DFT results

Compound, Symmetry, System, Functional, Remark, Result
α-Al2O3, "R-3c, rhombohedral", "H_{i}-Si_{Al} pair, most favourable atomic arrangement for each defect charge", HSE06, the pair may not be bound; not checked against measurements, "lowest principal value of the elastic dipole (positive if it expands the crystal) (charge +2, Fermi level at the valence band top) -6.3 eV; middle principal value of the elastic dipole (positive if it expands the crystal) (charge +2, Fermi level at the valence band top) -2.2 eV; highest principal value of the elastic dipole (positive if it expands the crystal) (charge +2, Fermi level at the valence band top) 14.0 eV"
monoclinic HfO2, P21/c, "interstitial In, in the lowest form on its migration path", HSE06, a rival form or path lies close; not checked against measurements, "lowest principal value of the elastic dipole (positive if it expands the crystal) (charge +3, Fermi level at the valence band top) 7.1 eV; middle principal value of the elastic dipole (positive if it expands the crystal) (charge +3, Fermi level at the valence band top) 23.0 eV; highest principal value of the elastic dipole (positive if it expands the crystal) (charge +3, Fermi level at the valence band top) 29.7 eV"
wurtzite GaN, P63mc, "Mg on Ga's site next to interstitial F, in its lowest form at each charge", DD-r2SCAN, not checked against measurements, "lowest principal value of the elastic dipole (positive if it expands the crystal) (charge -2, Fermi level at the valence band top) 12.8 eV; middle principal value of the elastic dipole (positive if it expands the crystal) (charge -2, Fermi level at the valence band top) 13.6 eV; highest principal value of the elastic dipole (positive if it expands the crystal) (charge -2, Fermi level at the valence band top) 19.0 eV"
β-Si3N4, P63/m, "Si on N's site next to interstitial H, in its lowest form at each charge", HSE06, the pair may not be bound; not checked against measurements, "lowest principal value of the elastic dipole (positive if it expands the crystal) (charge -2, Fermi level at the valence band top) -0.1 eV; middle principal value of the elastic dipole (positive if it expands the crystal) (charge -2, Fermi level at the valence band top) 29.1 eV; highest principal value of the elastic dipole (positive if it expands the crystal) (charge -2, Fermi level at the valence band top) 30.3 eV"
rutile SnO2, "P4_2/mnm, tetragonal", "point defect Mn_{Sn}, most favourable atomic arrangement for each defect charge", HSE06, the supercell may bias an open shell's anisotropy; not checked against measurements, lowest principal value of the elastic dipole (positive if it expands the crystal) (charge 0) -14.5 eV; middle principal value of the elastic dipole (positive if it expands the crystal) (charge 0) -11.6 eV; highest principal value of the elastic dipole (positive if it expands the crystal) (charge 0) -9.8 eV
4H-SiC, -, "point defect Mn_{Si}, most favourable atomic arrangement for each defect charge", HSE06, not checked against measurements, lowest principal value of the elastic dipole (positive if it expands the crystal) (charge 0) 1.9 eV; middle principal value of the elastic dipole (positive if it expands the crystal) (charge 0) 1.9 eV; highest principal value of the elastic dipole (positive if it expands the crystal) (charge 0) 10.2 eV
β-Ga2O3, C2/m, "Li on Ga's site next to a vacancy of O, in its lowest form at each charge", HSE06, not checked against measurements, lowest principal value of the elastic dipole (positive if it expands the crystal) (charge 0) -1.1 eV; middle principal value of the elastic dipole (positive if it expands the crystal) (charge 0) 3.3 eV; highest principal value of the elastic dipole (positive if it expands the crystal) (charge 0) 4.5 eV
L12 Al3Sc, -, point defect Sc_{Al}, PBEsol, not checked against measurements, lowest principal value of the elastic dipole (positive if it expands the crystal) 6.0 eV; middle principal value of the elastic dipole (positive if it expands the crystal) 6.0 eV; highest principal value of the elastic dipole (positive if it expands the crystal) 7.0 eV
α-quartz SiO2, P3221, "interstitial H, in its lowest form at each charge", DD-r2SCAN, not checked against measurements, "lowest principal value of the elastic dipole (positive if it expands the crystal) (charge +1, Fermi level at the valence band top) -1.6 eV; middle principal value of the elastic dipole (positive if it expands the crystal) (charge +1, Fermi level at the valence band top) 0.1 eV; highest principal value of the elastic dipole (positive if it expands the crystal) (charge +1, Fermi level at the valence band top) 0.6 eV"
α-Co, -, "V_{Co}-Cu_{Co} pair, lowest-energy structure on the migration pathway", PBEsol, a rival form or path lies close; the same calculation in RPBE missed its lab check, lowest principal value of the elastic dipole (positive if it expands the crystal) -4.3 eV; middle principal value of the elastic dipole (positive if it expands the crystal) -3.7 eV; highest principal value of the elastic dipole (positive if it expands the crystal) -3.2 eV
ZnO, -, "point defect H_{i}, lowest-energy structure on the migration pathway", HSE06, a rival form or path lies close; not checked against measurements, "lowest principal value of the elastic dipole (positive if it expands the crystal) (charge +1, Fermi level at the valence band top) 8.2 eV; middle principal value of the elastic dipole (positive if it expands the crystal) (charge +1, Fermi level at the valence band top) 8.5 eV; highest principal value of the elastic dipole (positive if it expands the crystal) (charge +1, Fermi level at the valence band top) 8.5 eV"
AlN, -, "N_{i}-N_{i} pair, most favourable atomic arrangement for each defect charge", HSE06, not checked against measurements, "lowest principal value of the elastic dipole (positive if it expands the crystal) (charge +1, Fermi level at the valence band top) 15.7 eV; middle principal value of the elastic dipole (positive if it expands the crystal) (charge +1, Fermi level at the valence band top) 18.5 eV; highest principal value of the elastic dipole (positive if it expands the crystal) (charge +1, Fermi level at the valence band top) 39.8 eV"
θ-CuAl2, "I4/mcm, tetragonal", point defect In_{Cu}, PBEsol, not checked against measurements, lowest principal value of the elastic dipole (positive if it expands the crystal) 10.6 eV; middle principal value of the elastic dipole (positive if it expands the crystal) 10.6 eV; highest principal value of the elastic dipole (positive if it expands the crystal) 14.1 eV
InGaZnO4, "P2/m, monoclinic", "Li_{Zn}-Li_{Zn} pair, cation-ordered phase, lowest-total-energy configuration at each defect charge", r2SCAN, the supercell may bias an open shell's anisotropy; not checked against measurements, "lowest principal value of the elastic dipole (positive if it expands the crystal) (charge -1, Fermi level at the valence band top) -7.3 eV; middle principal value of the elastic dipole (positive if it expands the crystal) (charge -1, Fermi level at the valence band top) -3.7 eV; highest principal value of the elastic dipole (positive if it expands the crystal) (charge -1, Fermi level at the valence band top) -2.9 eV"
monoclinic ZrO2, P21/c, "Cl on O's site next to F on O's site, in its lowest form at each charge", HSE06, not checked against measurements, "lowest principal value of the elastic dipole (positive if it expands the crystal) (charge +2, Fermi level at the valence band top) 0.1 eV; middle principal value of the elastic dipole (positive if it expands the crystal) (charge +2, Fermi level at the valence band top) 8.7 eV; highest principal value of the elastic dipole (positive if it expands the crystal) (charge +2, Fermi level at the valence band top) 22.0 eV"
diamond cubic Si, Fd-3m, "Sn on Si's site next to a vacancy of Si, in its lowest form at each charge", DD-r2SCAN, -, "lowest principal value of the elastic dipole (positive if it expands the crystal) (charge +1, Fermi level at the valence band top) -15.9 eV; middle principal value of the elastic dipole (positive if it expands the crystal) (charge +1, Fermi level at the valence band top) -3.6 eV; highest principal value of the elastic dipole (positive if it expands the crystal) (charge +1, Fermi level at the valence band top) 1.6 eV"
diamond (C), -, "V_{C}-B_{C} pair, most favourable atomic arrangement for each defect charge", r2SCAN, -, "lowest principal value of the elastic dipole (positive if it expands the crystal) (charge +1, Fermi level at the valence band top) 0.0 eV; middle principal value of the elastic dipole (positive if it expands the crystal) (charge +1, Fermi level at the valence band top) 6.9 eV; highest principal value of the elastic dipole (positive if it expands the crystal) (charge +1, Fermi level at the valence band top) 6.9 eV"
MnP-type NiSi, -, point defect Sc_{Ni}, RPBE, not checked against measurements, lowest principal value of the elastic dipole (positive if it expands the crystal) 12.8 eV; middle principal value of the elastic dipole (positive if it expands the crystal) 13.5 eV; highest principal value of the elastic dipole (positive if it expands the crystal) 15.2 eV
bixbyite In2O3, Ia-3, "S on O's site, in its lowest form at each charge", DD-r2SCAN, not checked against measurements, lowest principal value of the elastic dipole (positive if it expands the crystal) (charge 0) 11.6 eV; middle principal value of the elastic dipole (positive if it expands the crystal) (charge 0) 14.1 eV; highest principal value of the elastic dipole (positive if it expands the crystal) (charge 0) 21.4 eV
Ru, -, "V_{Ru}-Ni_{Ru} pair, lowest-energy structure on the migration pathway", r2SCAN, a rival form or path lies close; the same calculation in PBEsol missed its lab check, lowest principal value of the elastic dipole (positive if it expands the crystal) -14.8 eV; middle principal value of the elastic dipole (positive if it expands the crystal) -14.7 eV; highest principal value of the elastic dipole (positive if it expands the crystal) -10.8 eV
HfZrO4, "Pc, monoclinic", "V_{O}-Al_{Hf} pair, ordered alloy, lowest-energy configuration for each charge state", r2SCAN, not checked against measurements, "lowest principal value of the elastic dipole (positive if it expands the crystal) (charge +1, Fermi level at the valence band top) -7.0 eV; middle principal value of the elastic dipole (positive if it expands the crystal) (charge +1, Fermi level at the valence band top) 0.0 eV; highest principal value of the elastic dipole (positive if it expands the crystal) (charge +1, Fermi level at the valence band top) 6.0 eV"
Si2N2O, "Cmc2_1, orthorhombic", "H_{i}-V_{N} pair, most favourable atomic arrangement for each defect charge", DD-r2SCAN, not checked against measurements, "lowest principal value of the elastic dipole (positive if it expands the crystal) (charge -2, Fermi level at the valence band top) -12.9 eV; middle principal value of the elastic dipole (positive if it expands the crystal) (charge -2, Fermi level at the valence band top) 11.1 eV; highest principal value of the elastic dipole (positive if it expands the crystal) (charge -2, Fermi level at the valence band top) 18.6 eV"
rhombohedral LaAlO3, R-3c, "N on O's site, in its lowest form at each charge", HSE06, "rough, as the host's stress is far from linear; not checked against measurements", "lowest principal value of the elastic dipole (positive if it expands the crystal) (charge +3, Fermi level at the valence band top) 11.0 eV; middle principal value of the elastic dipole (positive if it expands the crystal) (charge +3, Fermi level at the valence band top) 11.1 eV; highest principal value of the elastic dipole (positive if it expands the crystal) (charge +3, Fermi level at the valence band top) 29.3 eV"
bromellite (BeO), -, "point defect V_{Be}, most favourable atomic arrangement for each defect charge", HSE06, not checked against measurements, "lowest principal value of the elastic dipole (positive if it expands the crystal) (charge -1, Fermi level at the valence band top) -3.4 eV; middle principal value of the elastic dipole (positive if it expands the crystal) (charge -1, Fermi level at the valence band top) 9.2 eV; highest principal value of the elastic dipole (positive if it expands the crystal) (charge -1, Fermi level at the valence band top) 9.2 eV"